Calculations on a single F-for-O substitution in amorphous-phase InGaZnO4 (O site with Ga–O = 1.86 Å, Zn–O = 1.97 Å and In–O = 2.21 Å before defect formation) with DD-PBE0 (remark: a learned potential made the glass; not checked against measurements; one site in one model) yield a reaction energy for filling the oxygen vacancy with ½F2 (charge state 0 → +1, Fermi level at the CBM, negative if favorable) of -4.21 eV and a reaction energy for filling the oxygen vacancy with ½F2 (charge state +2 → +1, Fermi level at the CBM, negative if favorable) of -5.16 eV. Calculations on a two-atom system of uncharged Ru and Re in free space (lowest electronic state found, relative to the separated-atom limit) with scalar-relativistic LDA (remark: not checked against measurements) yield a two-body interaction energy at 0.8 Å separation of 646.5 eV, a two-body interaction energy at 0.9 Å separation of 377.6 eV and a two-body interaction energy at 1 Å separation of 222.7 eV.